Ti2Pd3Pt3 [P63/mmc] / r2SCAN / RMS Fermi velocity v<sub>F</sub>,rms: 2.56 10⁵ m/s
Sr<sub>2</sub>Mg<sub>7</sub>P (strontium magnesium phosphide) [P-3], wavelength: 633, thickness: 10 / r2SCAN / b* component in CIE L*a*b* color space: 2 / C* (CIE L*C*h): 3 / solar absorptance α<sub>s</sub> (flat surface): 20 % / daylight transmittance at a film thickness of 10 nm: 26 % / width of the energy window where the principal components of Re ε differ in sign: 0.34 eV / polarization contrast in reflectance at 633 nm: 10 points
anti-Ruddlesden-Popper Sr4Sb2O [I4/mmm] / r²SCAN, of the electrons alone, at long wavelengths / birefringence Δn: 0.093 / index of refraction: 2.680
YBC [C2/m] / r2SCAN / enthalpy of formation: -0.58 eV atom⁻¹
Rb<sub>2</sub>WS<sub>4</sub> (rubidium tungsten sulfide) [Pnma] / r²SCAN+rVV10 (remark: without LO-TO splitting) / ω<sub>max</sub>(Γ): 497 cm^-1
Ru<sub>3</sub>Rh<sub>3</sub>Ge<sub>8</sub> (ruthenium rhodium germanide) [C2] / PBEsol / lowest intraband plasma frequency over all polarization directions: 1.81 eV / maximum plasma frequency over all directions: 2.24 eV / RMS Fermi velocity v<sub>F</sub>,rms: 2.33 10⁵ m/s / ρλ: 31.4 10⁻¹⁶ Ω m² / resistivity times electron mean free path along the axis where the product is smallest: 27.0 10⁻¹⁶ Ω m² / worst-axis ρλ product: 37.3 10⁻¹⁶ Ω m²
NbTeI [R3m] / an independent-particle absorption spectrum (r²SCAN+rVV10, shifted to G0W0's gap) / calculated offset of the absorption edge above E<sub>g</sub>: 0.53 eV
chalcopyrite MgSiP<sub>2</sub> / at 0 K, r²SCAN+rVV10 / maximum clamped Pockels coefficient r^S: 2.68 pm/V / clamped Pockels figure of merit n³r maximised over direction: 57.5 pm/V / max. n³r^S/ε (ε parallel to the field): 5.72 pm/V